{"compound": "SbTeSe₄", "space_group": "C2/m", "system": "ordered variant in C2/m", "method": "rev-vdW-DF2", "volume per atom [Å3/atom]": 26.8}
{"compound": "monoclinic Cu₂SiS₃", "method": "HSE", "volume per atom [Å3/atom]": 17.8}